## TiTaZnC (titanium tantalum zinc carbide) in R3m, (112̄0) facet, 9.2 Å slab
DFT-r2SCAN results
average distance from each atom to its closest neighbor: 2.175 Å
z_max − z_min of the slab's atomic positions: 7.747 Å
shortest interatomic distance: 2.009 Å

## Ag7Al3 in Pmm2, (110) surface, 7.1 Å film
DFT-r2SCAN results
average distance from each atom to its closest neighbor: 2.761 Å
z_max − z_min of the slab's atomic positions: 4.829 Å
shortest interatomic distance: 2.654 Å

## K2Pt in Fm-3m, (110) surface, 10.6 Å film
DFT-HSE06 results
average distance from each atom to its closest neighbor: 3.232 Å
z_max − z_min of the slab's atomic positions: 8.018 Å
shortest interatomic distance: 3.216 Å

## Zr₂Co₂Al intermetallic in P4/mbm, (100) facet, 10.3 Å slab
DFT-r2SCAN results
average distance from each atom to its closest neighbor: 2.546 Å
z_max − z_min of the slab's atomic positions: 9.200 Å
shortest interatomic distance: 2.459 Å

## Cr₄Al intermetallic in I4/m, (110) facet, 13.6 Å slab
DFT-PBEsol results
average distance from each atom to its closest neighbor: 2.360 Å
z_max − z_min of the slab's atomic positions: 12.55 Å
shortest interatomic distance: 2.116 Å

## MgNi₃ intermetallic in P6₃/mmc, (0001) facet, 8.2 Å slab
DFT-r2SCAN results
average distance from each atom to its closest neighbor: 2.461 Å
z_max − z_min of the slab's atomic positions: 6.644 Å
shortest interatomic distance: 2.426 Å

## Ti₆In₂N (titanium indium nitride), thin (111)-oriented layer, around 10 Å in thickness, indices relative to the ordered structure's axes, outermost In exchanged for Fe
DFT-PBEsol results
average distance from each atom to its closest neighbor: 2.163 Å
vertical distance between the top and bottom atoms: 7.015 Å
nearest-neighbour distance from a substitution site to the rest of the slab: 2.342 Å

## Sc₂NiGa intermetallic in P4/mmm, (110) facet, 4.5 Å slab
DFT-r2SCAN results
average distance from each atom to its closest neighbor: 2.554 Å
z_max − z_min of the slab's atomic positions: 2.384 Å
shortest interatomic distance: 2.454 Å

## BaSr₂Zn intermetallic in P4/mmm, (110) facet, 5.6 Å slab
DFT-r2SCAN results
average distance from each atom to its closest neighbor: 3.471 Å
z_max − z_min of the slab's atomic positions: 3.282 Å
shortest interatomic distance: 3.181 Å

## Ti₂TaMo₃ intermetallic, thin (110)-oriented layer, about 9 Å thick, with zirconium in place of the outermost titanium
DFT-PBEsol results
average distance from each atom to its closest neighbor: 2.646 Å
vertical distance between the top and bottom atoms: 7.090 Å
nearest-neighbour distance from a substitution site to the rest of the slab: 2.777 Å

## gadolinium oxytelluride (101) in I4/mmm, 3.7 Å slab
DFT-PBEsol results
average distance from each atom to its closest neighbor: 2.311 Å
z_max − z_min of the slab's atomic positions: 2.054 Å
shortest interatomic distance: 2.129 Å

## Hf₄C₂SbAs (112̄0) in P6̄m2, 5.1 Å slab
DFT-r2SCAN results
average distance from each atom to its closest neighbor: 2.340 Å
z_max − z_min of the slab's atomic positions: 4.158 Å
shortest interatomic distance: 2.150 Å

## monoclinic cesium tin trichloride (001), 23.0 Å slab
DFT-PBEsol results
average distance from each atom to its closest neighbor: 2.731 Å
z_max − z_min of the slab's atomic positions: 22.04 Å
shortest interatomic distance: 2.499 Å

## Ga₄NPAs₂ (100) in I4̄2m, 8.0 Å slab
DFT-r2SCAN results
average distance from each atom to its closest neighbor: 2.134 Å
z_max − z_min of the slab's atomic positions: 5.973 Å
shortest interatomic distance: 1.909 Å

## Sc2S3 in Fddd, (100) surface, 3.7 Å film
DFT-HSE06 results
average distance from each atom to its closest neighbor: 2.377 Å
z_max − z_min of the slab's atomic positions: 3.425 Å
shortest interatomic distance: 2.341 Å

## MgAgCu₂ intermetallic, thin (100)-oriented layer, t_film ≈ 10 Å, surface ∥ parent {110}_tet, Pd replacing the outermost Ag
DFT-PBEsol results
average distance from each atom to its closest neighbor: 2.623 Å
vertical distance between the top and bottom atoms: 8.047 Å
nearest-neighbour distance from a substitution site to the rest of the slab: 2.615 Å